According to HSE12s, B2 RhGa [Pm$\bar{3}$m] has a density of electronic states g(E) within roughly 0.2 eV on either side of the Fermi level of 0.249 states/eV per atom and a mean Fermi velocity ⟨v$_{F}$⟩ of 6.743 10⁵ m/s.
At the DFT-HSE06 level, Ga1 La1 Si1 Y1 [Amm2] shows a density of electronic states g(E) within roughly 0.2 eV on either side of the Fermi level of 0.627 states/eV per atom, a mean Fermi velocity ⟨v$_{F}$⟩ of 3.404 10⁵ m/s, a G$_{Hill}$ of 48.85 GPa, a Hill-averaged Young's modulus of 119.0 GPa, a Poisson's ratio from the Hill-averaged bulk and shear moduli of 0.218 and a v$_{L}$ (polycrystal) of 4.999 km s⁻¹.
At the DFT (LDA) level, Ag3 Ga2 [P$\bar{3}$m1] shows a density of electronic states g(E) within roughly 0.2 eV on either side of the Fermi level of 0.249 states/eV per atom.
According to OFR2, Ag1 Au4 Ba2 Cd2 Zn1 [C222] (remark: doubtful) has a density of electronic states g(E) within roughly 0.2 eV on either side of the Fermi level of 0.392 states/eV per atom.